Computed values

Compound	Symmetry	Case	Functional	Remark	Result
fcc Ni	-	neutral N interstitial, 27-atom supercell, elemental reference states	PET-OMat-S (machine-learned potential)	-	formation enthalpy 0.62 eV
rhombohedral ScZnAlO4	R3m	-	revPBE	-	electron band mass 0.42 m_0
orthorhombic Y3Sc4InN8	Pmmm	-	B3LYP	doubtful	calculated widest band gap in the vicinity of the Fermi level 1.721 eV
monoclinic SnPtS3Se	Pm	2D slab, number of layers: 2	LDA	-	calculated minimum direct energy gap 1.052 eV
tetragonal Cu5Ag3	I4/mmm	-	WC	-	N(E) within ~0.4 eV of EF 0.298 states/eV per atom; Voigt–Reuss–Hill shear modulus 49.92 GPa; aggregate Young's modulus Y (VRH) 134.4 GPa; highest zone-center phonon frequency of the computed cell 259.1 1/cm; Poisson's ratio νH in the Hill approximation 0.346; vL (polycrystal) 4.652 km/s
Na4SnS4	P-421c	(001) surface, 13.9 Å film	PBEsol	-	surface energy per unit area 0.39 J m-2
orthorhombic Ca2Sn	-	substitutional Y impurity at the Ca site (4-fold site), 1 out of 16	PBE	-	length of lattice vector a 7.671 Å; b lattice parameter 5.163 Å; lattice parameter c 9.597 Å; average nearest-neighbor distance at the 4-coordinate dopant site 3.122 Å; lattice volume change on a per-atom basis -1.170 %
hexagonal Sc2CO	P-6m2	-	PBE	-	length of lattice vector a 3.812 Å; lattice parameter c 4.513 Å
TaNb3Bi4	C2	-	PBE	-	mean atomic volume 23.2 Å3/atom
monoclinic WMo3Se4S2Te2	Pm	-	optB88-vdW	-	electron band mass 0.76 m_0
HfZrS2Te2	Pm	-	PBE+D3(BJ)	-	formation energy per atom -1.26 eV per atom
trigonal NbSSe	P-3m1	substitutional W impurity at the Nb site, 1 out of 8	rev-vdW-DF2	-	length of lattice vector a 3.371 Å; lattice parameter c 12.30 Å; average nearest-neighbor distance at the 6-coordinate dopant site 2.499 Å; lattice volume change on a per-atom basis -0.537 %
tetragonal YSc4N5	I4/m	neutral Y vacancy, 40-atom supercell, elemental reference states	WC	doubtful: it includes the strain energy of another functional's geometry	formation enthalpy 8.92 eV
trigonal Cd3Hg3S3Te2Se	P31m	-	r2SCAN	-	mixing enthalpy with respect to P3m1 CdHgSSe and P3m1 CdHgSTe -0.819 meV per atom
orthorhombic Ti2Al2CN	Imm2	-	PBE	doubtful: it includes the strain energy of another functional's geometry	formation energy per atom -0.52 eV per atom
tetragonal BaPbTi2O6	I4mm	-	MACE-MPA-0 (machine-learned potential)	doubtful: it relaxed to a cell whose proportions differ from the given one's by over 8%	mean atomic volume 13.9 Å3/atom